Ti-Pt-Cu compound TiPt3Cu2 (space group No. 65); DFT (r2SCAN); theoretical E_gap 0.00 eV
Dy5Ge3C(0001) surface (space group No. 193); DFT (r2SCAN); γ_surf 1.09 J/m²
hexagonal Ni2In (space group P63/mmc), compare: mixture; LDA against the same mixture relaxed again; formation energy with respect to competing phases (LDA) 96 meV atom⁻¹
Sr3W2O9 (strontium tungsten oxide) (space group No. 15); hybrid DFT (HSE06); theoretical E_gap 4.32 eV
V-Ni-Zn compound VNi4Zn3 (space group No. 139); DFT (r2SCAN); root mean square Fermi velocity 2.98 10⁵ m/s; a-axis plasma frequency 3.09 eV; intraband plasma frequency for b-axis polarisation 3.09 eV; plasma frequency along the c axis 4.00 eV
Na5P3O10·6H2O (space group P-1); GW (G0W0@r2SCAN); theoretical E_gap 8.50 eV
Ti2Mo2C3 (titanium molybdenum carbide) (space group No. 12), (31-1) surface plane; RPBE; oxygen adsorption energy calculated with the RPBE functional -1.11 eV
FeNiSb4 (iron nickel antimonide) (space group No. 14), (100) surface plane; DFT (r2SCAN); γ_surf 0.65 J/m²
KSmSe2 (potassium samarium selenide) (space group No. 166); r2SCAN+rVV10; bulk modulus B 41 GPa
In2Ge2O7 (space group Fd-3m), (211) surface; band alignment in G0W0 (on r2SCAN's bands) (remark: a learned potential puts a cut that couldn't be used 0.15 J/m² lower); quasiparticle ionisation energy (IE) from G_0W_0 8.88 eV; EA (G0W0, most stable surface) 5.38 eV
Th3Ni3Ge4 (space group I-43d), (110) surface; DFT (r2SCAN); adsorption energy E_ads of O at the r2SCAN level -2.39 eV; adsorption energy E_ads of C at the r2SCAN level 2.20 eV; E_ads(C) − E_ads(O) (r2SCAN) 4.59 eV
Ca-Pd-Ag compound Ca2Pd2Ag (space group No. 71), (001) surface plane; RPBE; E_ads of OH (RPBE) -1.64 eV; E_ads of OOH (RPBE) 1.54 eV; difference in adsorption energies ΔΔE_ads(OH − OOH) at the RPBE level -3.18 eV
ordered Mg0.75Zn0.25Se (space group No. 31); r2SCAN+rVV10; bulk modulus B 54 GPa
ZnMnF6 (space group R-3); hybrid DFT (HSE06); theoretical Eg^dir 4.86 eV; density 3.89 g/cm^3; decomposition energy (negative if stable) -80 meV atom⁻¹
Zr3NbC4 (zirconium niobium carbide) (space group No. 12), neutral carbon vacancy (V_C); DFT (r2SCAN); change in net spin moment caused by a single vacancy 0.00 Bohr magnetons
Th2S3-type Ti2O3 (space group Pnma); r2SCAN+rVV10; net magnetic moment μ 0.00 μB per atom
magnesium orthotellurate (Mg3TeO6) (space group No. 146); DD-RSH-CAM with spin-orbit coupling; theoretical E_gap 7.02 eV
KBaGdMo3O12(010) surface (space group No. 5); DFT (r2SCAN); γ_surf 0.47 J/m²
silicon(IV) oxide (SiO2) (space group No. 8), nitrogen substitutional on oxygen (N_O); r2SCAN, against HSE06's band edges; EC − ED 6.27 eV; depth of the deepest nitrogen defect level 3.54 eV; acceptor ionisation energy (EA − EV) 3.87 eV
zinc blende cobaltous oxide (space group No. 216), neutral oxygen vacancy (V_O); r2SCAN+U; change in net spin moment caused by a single vacancy 0.00 Bohr magnetons
BiWSbO6 (space group No. 5); hybrid DFT (HSE06); theoretical Eg^dir 3.37 eV; theoretical band gap with SOC 2.95 eV
CaHg3Cd8S12 (calcium mercury cadmium sulfide) (space group No. 1); HSEsol; net magnetic moment μ 0.00 μB per atom
thorium(IV) silicate (ThSiO4) (space group No. 141); hybrid DFT (HSE06); theoretical Eg^dir 7.09 eV; density 6.69 g/cm^3; decomposition energy (negative if stable) -16 meV atom⁻¹; vs experiment: density 6.7 g/cm³ (thorite)
Rh-In compound Rh2In5 (space group No. 12); RPBE; hydrogen adsorption energy calculated with the RPBE functional -0.20 eV
ditin trioxide (Sn2O3) (space group No. 148); DD-RSH-CAM with spin-orbit coupling; theoretical DD-RSH-CAM direct–fundamental gap difference Eg,dir − Eg 0.35 eV
BaIn2Te4 (barium indium telluride) (space group No. 66); r2SCAN+rVV10; modulus of rigidity 14 GPa; modulus of elasticity in tension 36 GPa
Th4Ru7Sb6 (thorium ruthenium antimonide) (space group No. 229); r2SCAN+rVV10; modulus of rigidity 85 GPa; modulus of elasticity in tension 215 GPa
Ni2FeSe4 (space group C2/m); DFT (r2SCAN); modulus of rigidity 35 GPa; modulus of elasticity in tension 89 GPa
BiGaO4 (bismuth gallium oxide) (space group No. 13); DFT (r2SCAN); net magnetic moment μ 0.00 μB per atom
ordered Ni3Sn0.5Si0.5(112) surface (space group No. 123); DFT (r2SCAN); vacuum work function 4.84 eV
ZrRuSi (zirconium ruthenium silicide) (space group No. 189); DFT (r2SCAN); density 7.69 g/cm^3; decomposition energy (negative if stable) 8 meV atom⁻¹; cohesion energy 6.54 eV per atom; electronic density of states at the Fermi level N(EF) 0.43 per eV per atom
Ti7Sn3O20 (space group Cmmm), (100) surface; DFT (r2SCAN); IE (semilocal DFT) 7.45 eV; CBM depth below vacuum (semi-local functional) 5.34 eV